* a free-standing (100) film of 6 cation layers cut from antipolar orthorhombic (Pbca) Hf0.5Zr0.5O2, indexed on a 10.0 × 5.2 × 5.1 Å cell, Hf and Zr in alternate planes, 2×1 cell, bare: r2SCAN+rVV10 (remark: not checked against measurements; the k-mesh can miss a band edge) electron affinity measured from the bulk E$_C$ to the mean of the two surface vacuum levels 4.03 eV
* Σ11 (554)/(-1-18)[1-10] asymmetric tilt grain boundary in bcc W: DFT-PBEsol (remark: not checked against measurements) interfacial work of separation 5.47 J m⁻²
* gas-phase ion-pair dissociation e⁻ + Hf(O)H → HfH⁺ + O⁻ + e⁻: ωB97M-V//ωB97X-D3(BJ) (remark: not checked against measurements; spin-contaminated) thermochemical threshold at 0 K 12.91 eV
* RhSi (Pnma), r2SCAN structure, axes b < a < c: HSE06 + Boltzmann transport with a constant mean free path (remark: the same calculation in r2SCAN missed its lab check; the mean Hall coefficient's sign depends on the scattering that is assumed; so anisotropic that a polycrystal's value can lie far from the mean) ordinary R$_H$ at 295 K (H ∥ a, low-field limit, negative if electron-like) -0.114 ×10⁻¹⁰ m³/C, initial slope dρ_H/dB of the ordinary Hall resistivity for B ∥ b at 295 K (negative if electron-like) 8.01 ×10⁻¹⁰ m³/C, ordinary part of the weak-field Hall coefficient at 295 K for H//c (R$_H$ < 0 if electron-like) -8.75 ×10⁻¹⁰ m³/C, directional mean of the ordinary Hall coefficient for ω$_{cτ}$ ≪ 1 at 295 K (R$_H$ < 0 for electrons) -0.286 ×10⁻¹⁰ m³/C
* solid Cu(C15H21N2)2 (C15H21N2 has SMILES CN=C(C=C(C)[N-]CC(C)C)c1ccccc1), molecular solid, C2/c, 2 f.u. per primitive cell: rev-vdW-DF2 average Cu–N bond length 1.965 angstrom, smallest intermolecular C–H separation 2.67 angstrom, shortest intermolecular hydrogen–hydrogen contact distance 2.14 angstrom, shortest intermolecular carbon–carbon contact distance 3.46 angstrom, smallest intermolecular Cu–C separation 4.33 angstrom
* otherwise H-covered Si(001)-2×1, band of the rock of SbH2 bonded to Ge (one mode per cell) at the reacting site after the step SbH3(g) → SbH2* + H* (at the two atoms of one dimer (bare Ge and bare Ge)), 2.4 nm² cell: DFT-PBEsol (remark: the product may have lower forms) harm. freq. 492 1/cm
* oxygen interstitial defect in amorphous In-Ga-Zn oxide of metal composition In:Ga:Zn = 1:1:4, at a site where it rests at charge 0 as a peroxide ion, with O bonded to Ga at 1.87 Å, Zn at 2.01 Å, and O bonded to In at 2.10 Å, Ga at 2.16 Å, Fermi level at the conduction band minimum, against ½O2: HISS (remark: a learned potential made the glass; not checked against measurements, and a related check on crystals missed; one site in one model; includes a lasting rearrangement of the glass) defect formation energy, q = 0 1.29 eV, defect formation energy, q = -2 -2.73 eV
* CsCl-type IrAl(110) with one adsorbed Ir atom per cell, 101 Å² surface cell: r2SCAN + Boltzmann transport (remark: this method missed its lab check on pure metals; a wider cell would probably scatter more) diffusivity of surface scattering, 1 - p (0 if perfectly specular) 0.299, direction-averaged (ρ − ρ$_{bulk}$)·d per surface of a thick film 13.00 μΩ cm nm, surface-scattering contribution to the resistivity–thickness product per surface, thick-film limit, current along [001] 5.10 μΩ cm nm, surface-scattering contribution to the resistivity–thickness product per surface, thick-film limit, current along [1$\bar{1}$0] 20.65 μΩ cm nm, σ$_d$ (diffuse scattering, per defect) 5.2 Å², surface-defect resistivity increase times thickness, referred to the clean surface, per 1 nm⁻² of defects 2.24 μΩ cm nm
* (010) 180° DW in polar Pca21-phase Hf$_{0.750}$Zr$_{0.250}$O$_2$, tetragonal order parameter not reversed, polar layers in phase, one randomly generated arrangement with 216 sites: r2SCAN on r2SCAN+rVV10 geometries (remark: not checked against measurements) domain wall energy 363 mJ/m², mean barrier for the wall to move one step, held flat (with oxygen staying in its cation tetrahedron) 64 mJ/m²
* gas-phase dissociation Ta(NtBu)F⁻ → Ta(NtBu) + F⁻: ωB97M-V//ωB97X-D3(BJ) (remark: not checked against measurements) ΔE$_{diss}$(0 K) 4.16 eV
* tetragonal Al$_3$Ta (I4/mmm, no. 139), Al–Ta vacancy pair, D0₂₂ phase: DFT-r2SCAN (remark: not checked against measurements; a lower path may exist) in-plane migration volume ΔV$_m$ (basal plane) 2.4 Å3, effective attempt frequency from the Vineyard formula, within the basal plane 63 THz, magnitude of the imaginary frequency at the saddle point for basal-plane migration 1.9 THz
* Gd-substituted polar orthorhombic Hf$_{0.5}$Zr$_{0.5}$O$_2$ with Gd on 6.25% of cation sites and 1.56% of the O sites vacant to compensate it, (001) film, -1% biaxial strain, Hf$_{15}$Zr$_{15}$Gd$_2$O$_{63}$ SQS cell, single domain, axis 1 = long axis, axis 3 ∥ P (fluorite reference): DFT (LDA) (remark: not checked against measurements) piezoelectric strain coefficient d$_{33}$,f of a clamped thin film, normal to the film plane -3.64 pm/V
* ($\bar{1}$11)-oriented monoclinic HfO$_2$ after surface hydroxylation (2.3 × 10¹⁴ terminal and 2.3 × 10¹⁴ bridging OH groups/cm²), O atom (bonded to P, and to Hf of the surface) of intact adsorbed BuPO3H2, θ = 0.76 nm⁻²: HSE06 ΔSCF on r2SCAN+rVV10 geometries (remark: its lab check passed, but had no case like this; at best metastable, as a reacted form is lower) binding energy E$_b$ of the oxygen 1s level with respect to the vacuum level of the surface without adsorbates (calibrated to one measured line) 536.41 eV, ΔE$_B$(O 1s) relative to the substrate line 1.21 eV
* Ta (Im-3m), Ag migration by the vacancy mechanism, on Ta's site, paired with a vacancy of Ta: RPBE on r2SCAN geometries (remark: the same calculation in r2SCAN missed its lab check on differences between solutes) activation energy for diffusion including vacancy formation, thermal equilibrium vacancies 3.64 eV, activation energy of diffusion at a fixed vacancy concentration 0.69 eV
* Ti in place of one N atom 4.8 Å below the N-terminated ε-TaN(10-11) surface, titanium relaxes away from the ideal site: rev-vdW-DF2 (remark: metastable, as a structure with a displaced host atom lies over 1 eV lower) signed vertical distance of Ti above the clean slab's top atoms -4.32 angstrom, off-site displacement of Ti 0.99 angstrom, d$_{min}$(Ti–Ta) 2.21 angstrom, d$_{min}$(Ti–N) 2.22 angstrom, Bader charge of the titanium atom 0.43 e, largest atomic displacement in the host lattice 0.64 angstrom
* Cl⁻ coordination to aqueous [Co(H$_2$O)$_6$]²⁺ forming [CoCl(H$_2$O)$_5$]⁺ and releasing H$_2$O: PBE0-D3(BJ)/SMD//B3LYP-D4 with no outer waters (remark: the same calculation in ωB97M-V/SMD missed its lab check; the method's mean absolute error on like measurements is 8.8 log units) log10 of the complex formation constant at 25 °C 7.8